DFT results

ScCoSb in F-43m / r²SCAN (remark: metallic, and in good metals electrons carry most of the heat) / Pugh's ratio B/G 1.54 / longitudinal wave velocity 5.15 km s⁻¹ / shear wave velocity 3.04 km s⁻¹ / average sound velocity 3.37 km s⁻¹ / Debye temperature θD 376 K / minimum lattice thermal conductivity κ_min 0.88 W m⁻¹ K⁻¹
Hf5GaSn3 in P63/mcm / r²SCAN (remark: metallic, and in good metals electrons carry most of the heat) / Pugh's ratio B/G 1.59 / longitudinal wave velocity 4.40 km s⁻¹ / shear wave velocity 2.57 km s⁻¹ / average sound velocity 2.86 km s⁻¹ / Debye temperature θD 310 K / minimum lattice thermal conductivity κ_min 0.71 W m⁻¹ K⁻¹
Ca6Sn2NS in Fm-3m / r²SCAN+rVV10 (remark: metallic, and in good metals electrons carry most of the heat) / Pugh's ratio B/G 1.52 / longitudinal wave velocity 5.36 km s⁻¹ / shear wave velocity 3.18 km s⁻¹ / average sound velocity 3.52 km s⁻¹ / Debye temperature θD 354 K / minimum lattice thermal conductivity κ_min 0.74 W m⁻¹ K⁻¹
Ca2MgMoO6 in P21/c / r²SCAN / Pugh's ratio B/G 1.74 / longitudinal wave velocity 7.83 km s⁻¹ / shear wave velocity 4.47 km s⁻¹ / average sound velocity 4.97 km s⁻¹ / Debye temperature θD 655 K / minimum lattice thermal conductivity κ_min 1.8 W m⁻¹ K⁻¹